Relaxed structures from a DFT study of Si on C's site near the interface of nitrided SiO2 on the polar faces of 4H-SiC

They can include metastable forms and reference structures, such as a clean host or a free molecule. Learned potentials proposed many of the starting structures, and made any amorphous part.

A periodic cell (C82H3N13O62Si123, charge +3, net moment 1 μB), relaxed in r2SCAN:
283
Lattice="11.0972 0 0 -0.4268 11.089 0 -0.4669 -0.38 26.8402" pbc="T T T"
C 7.979 0.694 0.532
C 2.022 2.047 0.702
C 6.326 6.497 0.739
C 3.269 7.254 0.658
C 0.223 7.917 0.665
C 10.124 2.928 0.78
C 1.21 5.035 0.845
N 5.004 1.365 0.912
N 8.384 8.774 0.879
N 5.405 9.558 0.852
N 2.453 10.243 0.929
N 10.542 10.958 0.887
N 7.091 3.595 0.959
N 4.189 4.263 0.961
N 9.245 5.813 0.997
Si 7.107 10.006 1.226
Si 1.575 0.322 1.338
Si 9.72 1.129 1.283
Si 6.679 1.889 1.335
Si 3.753 2.568 1.342
Si 5.034 7.864 1.274
Si 1.998 8.573 1.333
Si 10.047 9.291 1.283
Si 4.144 10.756 1.343
Si 0.758 3.31 1.406
Si 8.773 4.117 1.413
Si 5.835 4.753 1.424
Si 2.938 5.475 1.411
Si 8.055 7.069 1.393
Si -0.159 6.218 1.454
C 1.582 0.361 3.233
C 9.687 1.117 3.194
C 6.712 1.841 3.23
C 3.716 2.572 3.244
C 4.993 7.753 3.177
C 2.003 8.476 3.211
C 10.133 9.217 3.195
C 7.132 10.011 3.163
C 4.147 10.718 3.233
C 0.747 3.314 3.277
C 8.833 4.07 3.284
C 5.857 4.808 3.291
C 2.884 5.54 3.278
C -0.116 6.264 3.303
C 7.98 7.037 3.266
Si 6.708 8.284 3.838
Si 3.721 8.997 3.846
Si 8.837 10.477 3.818
Si 6.282 0.127 3.855
Si 3.292 0.854 3.871
Si 0.301 1.588 3.863
Si 8.408 2.337 3.87
Si 5.427 3.069 3.883
Si 2.455 3.803 3.894
Si 10.549 4.535 3.903
Si 7.559 5.305 3.905
Si 4.585 6.038 3.885
Si 1.595 6.76 3.884
Si 9.695 7.514 3.885
Si 0.726 9.73 3.852
C 6.707 8.259 5.745
C 3.724 8.982 5.749
C 0.735 9.714 5.749
C 8.84 10.463 5.726
C 6.286 0.118 5.76
C 3.299 0.851 5.77
C 0.305 1.585 5.762
C 8.417 2.331 5.769
C 5.437 3.071 5.778
C 2.454 3.805 5.782
C 10.556 4.54 5.785
C 7.565 5.3 5.791
C 4.587 6.037 5.777
C 1.597 6.763 5.776
C 9.697 7.509 5.774
Si 1.59 0.352 6.366
Si 9.695 1.092 6.367
Si 6.713 1.84 6.393
Si 3.735 2.575 6.394
Si 0.744 3.31 6.387
Si 8.842 4.06 6.389
Si 5.861 4.798 6.403
Si 2.882 5.529 6.388
Si -0.116 6.269 6.379
Si 7.988 7.023 6.393
Si 5.011 7.758 6.381
Si 2.02 8.487 6.378
Si 10.118 9.238 6.363
Si 7.135 9.976 6.373
Si 4.154 10.708 6.378
C 1.593 0.347 8.258
C 9.696 1.088 8.262
C 6.714 1.842 8.293
C 3.743 2.574 8.288
C 0.749 3.31 8.285
C 8.844 4.065 8.276
C 5.865 4.794 8.305
C 2.888 5.519 8.277
C -0.115 6.268 8.265
C 7.997 7.019 8.297
C 5.019 7.749 8.272
C 2.021 8.481 8.28
C 10.115 9.245 8.252
C 7.134 9.968 8.275
C 4.157 10.702 8.281
Si 7.986 0.601 8.894
Si 5.011 1.336 8.92
Si 2.044 2.061 8.874
Si 10.113 2.821 8.855
Si 7.151 3.568 8.924
Si 4.165 4.296 8.935
Si 1.18 5.055 8.886
Si 9.285 5.783 8.912
Si 6.291 6.519 8.926
Si 3.324 7.236 8.88
Si 0.28 8.001 8.854
Si 8.417 8.748 8.907
Si 5.429 9.464 8.911
Si 2.449 10.214 8.88
Si -0.539 10.956 8.881
C 10.114 2.816 10.73
C 0.249 8.011 10.732
C -0.109 -0.123 10.801
C 7.976 0.598 10.799
C 5.01 1.323 10.831
C 2.055 2.041 10.766
C 7.176 3.571 10.836
C 1.188 5.058 10.797
C 9.306 5.789 10.836
C 6.302 6.516 10.838
C 3.331 7.219 10.769
C 8.415 8.759 10.814
C 5.417 9.448 10.823
C 2.448 10.199 10.807
C 4.176 4.293 10.861
Si 0.746 3.287 11.217
Si 1.997 8.434 11.222
Si 9.679 1.106 11.344
Si 1.606 0.33 11.405
Si 6.714 1.848 11.435
Si 8.902 4.061 11.439
Si -0.078 6.305 11.429
Si 8.015 7.029 11.433
Si 10.106 9.264 11.443
Si 7.11 9.966 11.432
Si 3.74 2.56 11.451
Si 5.903 4.792 11.479
Si 2.89 5.53 11.474
Si 5.008 7.721 11.471
Si 4.153 10.677 11.452
C 0.762 3.235 13.034
C 9.664 1.121 13.273
C 6.716 1.857 13.31
C 8.047 7.039 13.308
C 7.057 9.981 13.323
C 3.747 2.533 13.369
C 8.998 4.085 13.393
C 5.979 4.785 13.402
C 2.948 5.45 13.406
C 0.054 6.475 13.409
C 5.027 7.663 13.429
Si 1.643 8.01 13.376
C 10.01 9.351 13.377
C 4.1 10.625 13.355
C 1.595 0.339 13.482
Si 0.286 1.581 13.527
Si 8.429 2.372 13.936
Si 2.366 3.695 13.877
Si -0.271 4.477 13.944
Si 8.707 10.528 13.931
Si 6.235 0.131 13.96
Si 3.346 0.826 14.021
Si 5.474 3.09 14.016
Si 7.715 5.329 13.956
Si 9.685 7.635 13.994
Si 6.737 8.236 13.979
Si 3.768 8.871 14.034
Si 4.649 5.909 14.054
Si 0.534 9.781 14.195
Si 1.704 6.011 14.755
C 1.169 4.312 15.253
H 6.741 8.247 15.459
O 3.614 0.946 15.639
O 8.421 2.175 15.561
O 8.003 5.448 15.566
O 3.45 9.009 15.628
O 8.514 10.74 15.559
N 6.277 0.406 15.694
O 4.559 5.654 15.693
N 9.522 7.793 15.703
N 5.378 3.084 15.769
N 0.642 9.527 15.933
Si 7.899 0.754 16.218
N 1.705 6.899 16.202
Si 5.03 1.452 16.33
H 1.093 4.029 16.297
Si 2.087 8.606 16.436
Si 8.98 6.353 16.493
Si 5.029 4.486 16.766
O 10.357 5.523 16.846
Si 10.388 8.834 16.802
Si 0.564 6.351 17.421
O 6.14 5.183 17.72
O 7.872 0.886 17.786
O 3.914 3.934 17.836
O 8.179 6.844 17.764
O 4.856 1.511 17.936
O -0.043 7.79 17.865
O 9.594 9.741 17.872
O 2.488 8.781 17.952
Si 6.86 6.369 18.564
O 5.929 7.682 18.717
O 0.406 0.557 18.752
Si 3.987 2.614 18.803
O 1.149 5.717 18.778
O 2.5 2.054 19.055
Si 10.008 10.52 19.241
Si 7.627 0.451 19.329
O 6.098 10.341 19.385
Si 2.482 8.975 19.549
Si 1.717 0.805 19.682
O 9.071 -0.018 19.841
Si 5.568 8.843 19.795
O 2.183 10.546 19.762
O 7.452 5.829 19.952
O 7.366 1.816 20.147
O 3.986 8.776 20.066
O 4.658 2.867 20.234
O 10.141 6.301 20.22
Si 0.68 6.451 20.184
O 1.454 7.898 20.213
O -0.408 9.824 20.569
Si 8.802 5.565 20.812
O 8.932 3.94 20.922
O 1.2 0.99 21.219
O 6.262 8.411 21.182
Si 7.915 2.751 21.374
O 1.205 5.647 21.474
Si 5.133 2.661 21.767
Si 0.145 10.701 21.85
O 6.552 3.422 21.963
O 7.547 10.448 22.137
O 5.422 1.11 22.16
O 8.552 6.198 22.265
O 8.654 1.84 22.498
Si 6.586 9.22 22.529
O 10.473 -0.033 22.844
O 3.967 3.165 22.758
O 1.261 9.949 22.76
Si 8.929 0.324 23.001
Si 1.299 5.779 23.067
O 5.269 9.825 23.24
Si 5.253 0.26 23.526
Si 7.711 6.667 23.535
O 2.367 6.923 23.464
O 7.316 8.219 23.527
O 1.811 4.38 23.651
O 6.383 5.748 23.677
O -0.102 6.162 23.76
O 3.693 0.252 23.862
Si 3.186 3.664 24.068
Si 2.015 10.38 24.132
O 8.562 -0.001 24.563
O 6.097 0.886 24.786
O 4.195 4.691 24.817
Si 5.29 5.869 24.839
O 4.587 7.335 24.779
Si 2.996 7.563 24.786
O 8.621 6.568 24.856
O 2.548 9.081 24.925
O 1.479 0.128 25.119
O 2.67 2.518 25.09
Si 10.103 6.048 25.094
O -0.052 2.175 25.193
O 8.254 2.368 25.34
Si 7.565 0.873 25.495
O 9.961 4.473 25.46
Si 1.419 1.651 25.662
Si 9.723 2.905 25.796
O 2.505 6.716 26.126
O -0.272 7.158 26.123
O 6.143 5.857 26.215
H 0.787 4.655 26.595

A periodic cell (C82H3N13O62Si123, charge +4), relaxed in r2SCAN:
283
Lattice="11.0972 0 0 -0.4268 11.089 0 -0.4669 -0.38 26.8402" pbc="T T T"
C 7.974 0.693 0.541
C 2.017 2.048 0.703
C 6.34 6.504 0.748
C 3.277 7.282 0.694
C 0.199 7.942 0.688
C 10.121 2.928 0.783
C 1.21 5.046 0.849
N 5 1.366 0.914
N 8.371 8.777 0.877
N 5.401 9.556 0.853
N 2.445 10.238 0.932
N 10.536 10.961 0.888
N 7.09 3.595 0.964
N 4.19 4.272 0.964
N 9.248 5.813 1
Si 7.098 9.998 1.224
Si 1.571 0.314 1.332
Si 9.722 1.126 1.282
Si 6.674 1.891 1.333
Si 3.751 2.576 1.333
Si 5.025 7.842 1.25
Si 1.987 8.541 1.318
Si 10.04 9.28 1.275
Si 4.135 10.747 1.331
Si 0.757 3.319 1.401
Si 8.773 4.123 1.407
Si 5.839 4.765 1.413
Si 2.941 5.502 1.401
Si -0.161 6.237 1.447
Si 8.048 7.066 1.381
C 1.577 0.365 3.236
C 9.683 1.122 3.2
C 6.707 1.844 3.234
C 3.712 2.577 3.245
C 4.995 7.758 3.181
C 1.99 8.485 3.222
C 10.123 9.227 3.201
C 7.128 10.016 3.168
C 4.141 10.72 3.233
C 0.744 3.319 3.28
C 8.83 4.073 3.287
C 5.856 4.812 3.292
C 2.882 5.547 3.281
C -0.119 6.27 3.307
C 7.983 7.042 3.266
Si 6.276 0.126 3.844
Si 6.702 8.285 3.819
Si 3.713 8.992 3.824
Si 0.721 9.728 3.84
Si 8.836 10.476 3.81
Si 3.287 0.855 3.857
Si 0.299 1.59 3.853
Si 8.406 2.339 3.858
Si 5.424 3.075 3.871
Si 2.453 3.811 3.88
Si 10.547 4.543 3.892
Si 7.558 5.313 3.891
Si 4.584 6.047 3.87
Si 1.592 6.77 3.873
Si 9.692 7.523 3.872
C 6.707 8.268 5.741
C 3.721 8.988 5.747
C 8.839 10.47 5.733
C 6.281 0.123 5.765
C 3.295 0.856 5.773
C 0.305 1.589 5.768
C 8.415 2.334 5.77
C 5.433 3.076 5.78
C 2.45 3.81 5.782
C 10.554 4.545 5.79
C 7.563 5.306 5.79
C 4.584 6.044 5.778
C 1.594 6.769 5.779
C 9.697 7.517 5.776
C 0.732 9.723 5.754
Si 10.118 9.245 6.35
Si 1.59 0.354 6.357
Si 9.693 1.097 6.354
Si 6.71 1.845 6.375
Si 3.731 2.58 6.376
Si 0.741 3.313 6.371
Si 8.838 4.063 6.369
Si 5.858 4.806 6.38
Si 2.878 5.536 6.364
Si -0.119 6.278 6.363
Si 7.986 7.035 6.367
Si 5.011 7.769 6.354
Si 2.017 8.496 6.355
Si 7.135 9.983 6.355
Si 4.148 10.712 6.361
C 1.6 0.347 8.277
C 9.698 1.094 8.267
C 6.713 1.85 8.296
C 3.739 2.581 8.294
C 0.747 3.311 8.289
C 8.84 4.065 8.269
C 5.861 4.803 8.303
C 2.881 5.527 8.274
C -0.119 6.275 8.271
C 7.992 7.03 8.286
C 5.02 7.763 8.264
C 2.022 8.485 8.277
C 10.121 9.248 8.26
C 7.139 9.979 8.276
C 4.152 10.71 8.292
Si 10.11 2.827 8.844
Si 3.324 7.248 8.84
Si 0.291 8.008 8.845
Si 7.989 0.612 8.88
Si 5.012 1.346 8.901
Si 2.04 2.064 8.867
Si 7.148 3.577 8.905
Si 4.16 4.306 8.903
Si 1.171 5.054 8.86
Si 9.268 5.786 8.876
Si 6.289 6.531 8.891
Si 8.422 8.756 8.887
Si 5.437 9.479 8.884
Si 2.449 10.203 8.883
Si -0.537 10.96 8.87
C 10.111 2.823 10.736
C 3.351 7.219 10.741
C -0.099 -0.121 10.807
C 7.983 0.616 10.804
C 5.014 1.341 10.831
C 2.054 2.042 10.786
C 7.166 3.589 10.843
C 1.167 5.055 10.797
C 9.265 5.785 10.795
C 6.296 6.534 10.825
C 0.263 8.005 10.751
C 8.428 8.767 10.812
C 5.435 9.473 10.819
C 4.166 4.307 10.866
C 2.457 10.158 10.864
Si 0.734 3.283 11.226
Si 9.691 1.11 11.337
Si 2.016 8.366 11.289
Si 1.617 0.317 11.395
Si 6.722 1.868 11.424
Si 3.741 2.571 11.428
Si 8.898 4.07 11.43
Si 5.894 4.816 11.445
Si 2.87 5.546 11.38
Si -0.147 6.287 11.376
Si 8.006 7.039 11.401
Si 5.016 7.751 11.395
Si 10.129 9.261 11.422
Si 7.137 9.985 11.414
Si 4.17 10.7 11.419
C 0.743 3.23 13.072
C 9.694 1.119 13.278
C 6.74 1.914 13.313
C -0.083 6.394 13.303
C 8.01 7.058 13.289
C 7.115 10.011 13.323
C 3.747 2.616 13.357
C 9.011 4.104 13.408
C 5.944 4.84 13.419
Si 1.554 7.379 13.381
C 4.995 7.751 13.397
C 10.113 9.303 13.367
C 4.164 10.735 13.35
C 1.645 0.281 13.509
Si 0.319 1.539 13.549
C 2.841 5.691 13.459
Si 2.332 3.726 13.827
Si 8.47 2.395 13.944
Si -0.225 4.589 13.925
Si 7.718 5.347 13.947
Si 4.63 6.008 13.93
Si 8.79 10.526 13.94
Si 6.317 0.202 13.96
Si 3.357 0.895 14.028
Si 5.477 3.129 14.015
Si 9.673 7.6 13.953
Si 6.766 8.284 13.964
Si 3.941 9.079 14.037
Si 0.65 9.65 14.21
C 1.403 4.222 15.365
Si 2.445 5.667 15.444
H 6.703 8.26 15.446
O 3.343 8.908 15.502
O 3.656 0.97 15.639
O 8.46 2.176 15.569
O 7.971 5.456 15.559
O 8.56 10.736 15.564
N 6.319 0.432 15.695
O 4.191 5.575 15.678
N 9.523 7.772 15.667
N 5.382 3.12 15.775
N 0.659 9.46 15.934
Si 7.952 0.758 16.237
H 1.138 3.57 16.196
Si 5.069 1.464 16.345
N 1.777 6.864 16.373
Si 8.976 6.342 16.47
Si 2.064 8.584 16.504
Si 4.998 4.44 16.821
O 10.35 5.492 16.805
Si 10.363 8.808 16.793
Si 0.515 6.304 17.477
O 6.063 5.346 17.583
O 8.189 6.861 17.737
O 7.89 0.89 17.797
O 4.883 1.53 17.941
O 3.904 3.922 17.887
O -0.056 7.769 17.85
O 2.567 8.909 17.949
O 9.595 9.726 17.861
Si 6.858 6.43 18.542
O 0.432 0.506 18.732
O 5.953 7.75 18.695
O 1.083 5.658 18.82
Si 3.989 2.578 18.858
O 2.5 2.022 19.056
Si 10.018 10.495 19.248
Si 7.641 0.465 19.355
O 6.086 10.377 19.392
Si 2.502 8.99 19.579
Si 1.706 0.786 19.709
O 9.083 -0.033 19.834
Si 5.582 8.877 19.819
O 2.203 10.55 19.826
O 7.429 5.787 19.883
O 7.392 1.839 20.147
O 1.458 7.881 20.143
O 4.001 8.76 20.081
O 10.105 6.331 20.21
Si 0.648 6.449 20.22
O 4.669 2.857 20.26
O -0.4 9.801 20.569
Si 8.769 5.577 20.806
O 8.929 3.959 20.923
O 1.15 0.99 21.218
O 6.295 8.422 21.178
Si 7.925 2.765 21.396
O 1.177 5.673 21.504
Si 5.139 2.672 21.813
Si 0.13 10.688 21.869
O 6.558 3.44 21.968
O 7.53 10.47 22.133
O 5.445 1.124 22.179
O 8.478 6.239 22.224
O 8.668 1.848 22.503
Si 6.585 9.232 22.544
O 10.452 -0.058 22.848
O 3.956 3.177 22.766
O 1.262 9.948 22.755
Si 8.916 0.328 23.019
Si 1.273 5.796 23.11
O 5.249 9.828 23.218
Si 5.244 0.259 23.539
Si 7.671 6.67 23.538
O 2.341 6.94 23.483
O 7.31 8.233 23.541
O 1.793 4.384 23.651
O 6.337 5.763 23.656
O 3.678 0.271 23.832
O -0.147 6.158 23.759
Si 3.168 3.676 24.085
Si 2.016 10.383 24.136
O 8.544 -0.01 24.569
O 6.086 0.87 24.801
O 4.178 4.697 24.824
O 8.583 6.53 24.84
O 4.577 7.348 24.779
Si 2.981 7.563 24.819
Si 5.271 5.881 24.851
O 2.57 9.1 24.919
O 1.472 0.131 25.109
O 2.657 2.519 25.09
Si 10.074 6.051 25.115
O -0.066 2.166 25.192
O 8.246 2.357 25.342
Si 7.556 0.867 25.514
O 9.95 4.465 25.46
Si 1.406 1.651 25.664
Si 9.714 2.904 25.799
O 2.472 6.734 26.128
O -0.318 7.14 26.129
O 6.145 5.841 26.206
H 0.782 4.673 26.598

A periodic cell (C82H3N13O62Si123, charge +4), relaxed in r2SCAN:
283
Lattice="11.0972 0 0 -0.4268 11.089 0 -0.4669 -0.38 26.8402" pbc="T T T"
C 7.968 0.686 0.533
C 2.015 2.046 0.698
C 3.273 7.282 0.71
C 0.192 7.941 0.703
C 10.117 2.922 0.777
C 1.207 5.044 0.843
C 6.341 6.498 0.758
N 4.999 1.359 0.91
N 8.371 8.771 0.879
N 5.401 9.548 0.853
N 2.444 10.23 0.93
N 10.534 10.955 0.883
N 7.09 3.588 0.962
N 4.19 4.266 0.963
N 9.248 5.809 1.002
Si 7.098 9.992 1.222
Si 1.569 0.308 1.323
Si 9.718 1.12 1.274
Si 6.673 1.883 1.33
Si 3.751 2.57 1.328
Si 5.026 7.836 1.254
Si 1.984 8.537 1.329
Si 10.038 9.277 1.282
Si 4.135 10.739 1.328
Si 0.754 3.315 1.394
Si 8.772 4.117 1.405
Si 5.839 4.758 1.414
Si 2.94 5.496 1.398
Si 8.049 7.062 1.384
Si -0.161 6.233 1.451
C 1.579 0.357 3.228
C 9.684 1.112 3.194
C 6.71 1.834 3.229
C 3.715 2.567 3.239
C 4.998 7.75 3.181
C 1.991 8.48 3.229
C 10.124 9.222 3.204
C 7.131 10.007 3.167
C 4.145 10.71 3.228
C 0.746 3.311 3.273
C 8.835 4.065 3.283
C 5.86 4.802 3.29
C 2.884 5.539 3.277
C -0.116 6.262 3.309
C 7.987 7.035 3.267
Si 6.28 0.116 3.84
Si 3.289 0.844 3.848
Si 0.301 1.58 3.844
Si 6.706 8.276 3.82
Si 3.717 8.983 3.823
Si 0.722 9.722 3.84
Si 8.838 10.468 3.811
Si 8.41 2.329 3.854
Si 5.428 3.064 3.865
Si 2.456 3.802 3.873
Si 10.551 4.535 3.889
Si 7.564 5.305 3.886
Si 4.588 6.038 3.866
Si 1.596 6.761 3.872
Si 9.696 7.516 3.873
C 6.714 8.255 5.743
C 3.729 8.975 5.746
C 8.846 10.456 5.737
C 6.289 0.11 5.761
C 3.302 0.839 5.761
C 0.311 1.576 5.758
C 8.424 2.322 5.766
C 5.443 3.062 5.77
C 2.459 3.798 5.774
C 10.563 4.535 5.786
C 7.577 5.295 5.782
C 4.594 6.031 5.771
C 1.602 6.758 5.777
C 9.705 7.507 5.775
C 0.737 9.712 5.753
Si 1.597 0.344 6.347
Si 2.023 8.486 6.347
Si 9.701 1.085 6.35
Si 6.72 1.832 6.37
Si 3.74 2.561 6.359
Si 0.75 3.299 6.358
Si 8.85 4.051 6.364
Si 5.875 4.793 6.366
Si 2.889 5.524 6.358
Si -0.111 6.27 6.36
Si 7.995 7.021 6.367
Si 5.018 7.754 6.352
Si 10.127 9.231 6.353
Si 7.143 9.969 6.355
Si 4.157 10.699 6.354
C 1.609 0.335 8.269
C 9.71 1.078 8.263
C 6.728 1.832 8.289
C 3.753 2.553 8.264
C 0.759 3.291 8.267
C 8.859 4.051 8.264
C 5.889 4.786 8.275
C 2.899 5.511 8.268
C -0.106 6.268 8.269
C 8.005 7.013 8.285
C 5.029 7.745 8.265
C 2.031 8.478 8.271
C 10.136 9.228 8.273
C 7.149 9.96 8.276
C 4.167 10.692 8.284
Si 10.128 2.811 8.838
Si 1.178 5.03 8.839
Si 3.328 7.243 8.831
Si 8.001 0.594 8.877
Si 5.026 1.327 8.893
Si 2.054 2.054 8.851
Si 7.168 3.559 8.896
Si 4.195 4.271 8.86
Si 9.285 5.771 8.878
Si 6.302 6.51 8.887
Si 0.314 7.992 8.854
Si 8.432 8.737 8.89
Si 5.447 9.46 8.886
Si 2.464 10.197 8.864
Si -0.526 10.947 8.865
C 10.133 2.803 10.731
C 1.184 5.027 10.744
C 3.343 7.22 10.748
C -0.087 -0.136 10.802
C 7.995 0.59 10.801
C 5.032 1.313 10.823
C 2.072 2.033 10.771
C 7.197 3.563 10.832
C 4.224 4.253 10.765
C 9.297 5.772 10.797
C 6.309 6.511 10.818
C 0.308 7.994 10.805
C 8.443 8.745 10.815
C 5.443 9.448 10.818
C 2.473 10.166 10.855
Si 0.754 3.273 11.222
Si 9.699 1.095 11.328
Si 2.926 5.472 11.266
Si 2.042 8.407 11.26
Si 1.625 0.321 11.369
Si 6.736 1.845 11.421
Si 3.768 2.555 11.408
Si 8.923 4.05 11.429
Si 5.917 4.782 11.423
Si -0.104 6.255 11.384
Si 8.024 7.013 11.404
Si 5.026 7.726 11.407
Si 10.139 9.25 11.417
Si 7.141 9.959 11.415
Si 4.189 10.682 11.433
C 0.775 3.226 13.077
C 2.954 5.486 13.103
C 9.695 1.097 13.271
C 6.741 1.872 13.309
C 3.763 2.587 13.34
C -0.032 6.351 13.301
C 8.039 7.03 13.289
C 7.098 9.97 13.324
C 9.029 4.073 13.395
C 5.973 4.804 13.402
C 4.984 7.698 13.39
C 10.115 9.292 13.362
C 4.139 10.673 13.362
C 1.645 0.314 13.498
Si 0.308 1.569 13.532
Si 1.771 6.925 13.593
Si 2.388 3.792 13.782
Si 8.466 2.375 13.933
Si -0.197 4.566 13.944
Si 7.74 5.312 13.942
Si 4.594 5.927 13.85
Si 9.713 7.564 13.948
Si 8.755 10.513 13.933
Si 6.288 0.159 13.969
Si 3.379 0.887 14.021
Si 5.484 3.104 13.997
Si 6.748 8.231 13.965
Si 3.817 8.97 14.012
Si 0.523 9.841 14.213
C 1.41 4.378 15.297
H 6.704 8.212 15.446
O 3.639 0.972 15.638
O 8.459 2.172 15.557
O 8.032 5.399 15.552
O 4.104 5.594 15.59
Si 2.336 5.929 15.591
O 3.354 8.897 15.558
O 8.529 10.731 15.551
N 6.298 0.44 15.701
N 9.53 7.736 15.658
N 5.355 3.132 15.758
N 0.675 9.331 15.823
H 1.211 3.697 16.127
Si 7.932 0.765 16.231
Si 5.047 1.481 16.348
Si 9.011 6.3 16.475
Si 2.099 8.624 16.592
Si 4.934 4.474 16.768
Si 10.35 8.771 16.777
O 10.403 5.506 16.859
N 1.909 6.913 16.851
O 6.002 5.392 17.524
Si 0.491 6.33 17.662
O 8.191 6.823 17.718
O 7.883 0.916 17.789
O 9.676 9.836 17.769
O 4.856 1.562 17.944
O 3.869 3.946 17.863
O -0.178 7.781 17.924
O 2.345 9.301 17.984
Si 6.841 6.429 18.506
O 5.991 7.785 18.653
O 0.517 0.529 18.761
Si 3.996 2.63 18.871
O 0.949 5.605 18.996
O 2.525 2.072 19.168
Si 10.065 10.531 19.213
Si 7.657 0.481 19.346
O 6.097 10.399 19.381
Si 2.456 9.092 19.609
O 9.11 -0.026 19.786
Si 1.727 0.838 19.813
Si 5.574 8.896 19.77
O 7.397 5.79 19.861
O 3.982 8.755 19.928
O 7.414 1.849 20.15
O 1.451 7.918 20.129
O 2.239 10.623 20.07
O 4.72 2.944 20.249
O 10.046 6.443 20.312
Si 0.593 6.514 20.323
O -0.392 9.814 20.546
Si 8.723 5.608 20.819
O 8.93 3.99 20.917
O 6.216 8.436 21.163
O 1.06 1.036 21.28
Si 7.942 2.782 21.396
O 1.151 5.743 21.584
Si 5.148 2.727 21.813
Si 0.094 10.684 21.878
O 6.584 3.459 21.987
O 7.477 10.489 22.091
O 5.423 1.172 22.173
O 8.4 6.226 22.245
O 8.689 1.849 22.49
Si 6.531 9.252 22.519
O 3.959 3.242 22.763
O 1.228 9.946 22.765
O 10.397 -0.133 22.854
Si 8.878 0.317 22.998
Si 1.252 5.832 23.181
O 5.206 9.861 23.201
Si 5.211 0.296 23.524
O 2.327 6.974 23.533
O 7.26 8.259 23.52
Si 7.618 6.694 23.552
O 1.773 4.41 23.693
O 6.285 5.787 23.67
O 3.639 0.31 23.796
O -0.18 6.186 23.8
Si 3.157 3.699 24.092
Si 1.997 10.406 24.128
O 8.485 -0.023 24.542
O 6.049 0.89 24.8
O 4.568 7.371 24.847
O 4.146 4.719 24.859
Si 5.243 5.894 24.883
O 8.539 6.568 24.852
Si 2.975 7.605 24.856
O 2.589 9.149 24.927
O 1.45 0.145 25.105
O 2.656 2.522 25.081
Si 10.022 6.066 25.139
O -0.069 2.194 25.186
O 8.236 2.345 25.335
Si 7.527 0.865 25.504
O 9.897 4.475 25.461
Si 1.399 1.664 25.658
Si 9.698 2.907 25.794
O 2.435 6.776 26.149
O -0.349 7.144 26.148
O 6.144 5.828 26.218
H 0.774 4.676 26.591
